Calculated properties

(100) cleavage with Be replacing Cu atoms at the fracture plane in Cu [Fm-3m] (beryllium sheet concentration 3.92/nm², equivalent to 1 in every 4 primitive planar cells, neutral supercell, split at an interlayer distance of 1.79 Å) was studied in r2SCAN+rVV10 on r2SCAN geometries (remark: not checked against measurements), where its relaxed work of separation (both faces together) equals 4.08 J/m².